compound	space group	case	method	remark	result
ErRu2GeC	#63	-	PET-OMat-S (machine-learned potential)	-	lowest optical phonon at the zone centre (negative if imaginary) 84.10 cm⁻¹
Pd3Ag2Cu2	C2/m	-	PBEsol	-	lowest optical phonon at the zone centre (negative if imaginary) 95.69 cm⁻¹
ordered EuZnGe0.5Sn0.5	#187	-	HSE12s	doubtful: it relaxed to a cell whose proportions differ from the given one's by over 8%	lowest optical phonon at the zone centre (negative if imaginary) 57.80 cm⁻¹
C7H3F2P	#11	-	rVV10	-	lowest optical phonon at the zone centre (negative if imaginary) 38.65 cm⁻¹
CaZn2O3	#156	-	MACE-MPA-0+D3(BJ) (machine-learned potential)	-	lowest optical phonon at the zone centre (negative if imaginary) 51.07 cm⁻¹
Mn2CoGe	#123	-	HSE03	doubtful: it relaxed to a cell whose proportions differ from the given one's by over 8%	lowest optical phonon at the zone centre (negative if imaginary) 146.3 cm⁻¹
LaAg2Pb2	I4/mmm	-	PET-OMat-S (machine-learned potential)	-	lowest optical phonon at the zone centre (negative if imaginary) -31.60 cm⁻¹
Cd5ZnSe4Te2	#156	-	PBEsol	-	lowest optical phonon at the zone centre (negative if imaginary) 17.03 cm⁻¹
Ni6Al5Si	#65	-	r²SCAN	-	lowest optical phonon at the zone centre (negative if imaginary) 100.2 cm⁻¹
SrH4O2Br2	#12	-	SG4	-	lowest optical phonon at the zone centre (negative if imaginary) 29.89 cm⁻¹
Ag2PdO2	#71	(010) plane strained biaxially by +1%	r²SCAN	-	lowest optical phonon at the zone centre (negative if imaginary) 35.16 cm⁻¹
InAlO3	#161	-3% equibiaxial strain in (10-10), other strain components zero	PBEsol	-	lowest optical phonon at the zone centre (negative if imaginary) 143.7 cm⁻¹; mean electronic relative permittivity 4.215; long-wavelength refractive index (mean over directions) 2.053
SrGa2P2	#194	-	PBEsol	-	lowest optical phonon at the zone centre (negative if imaginary) 49.66 cm⁻¹; reflectance at 589 nm 41.79 %; refractive index at 589 nm 4.529; extinction coefficient at 589 nm 0.744; refractive index at 193 nm 0.998; extinction coefficient at 193 nm 2.376
Sc2S2Te	#164	-	PET-OMat-S (machine-learned potential)	-	lowest optical phonon at the zone centre (negative if imaginary) 70.15 cm⁻¹
PdNi2B	#63	-	MACE-MPA-0 (machine-learned potential)	-	lowest optical phonon at the zone centre (negative if imaginary) 116.8 cm⁻¹
CaSbAsO6	#162	-	MACE-MPA-0 (machine-learned potential)	-	lowest optical phonon at the zone centre (negative if imaginary) 69.18 cm⁻¹